First-principles data

According to GGA-PBEsol, the (100) Ag₂HgGeTe₄ surface (I4̄2m, #121) (6.3 Å thin film) has a calculated band gap of 0.9 eV.

At the HSE level, the (110) Pd₂AuBi surface (Fm3̄m, #225) (9.3 Å thin film) shows a calculated band gap of 0.0 eV.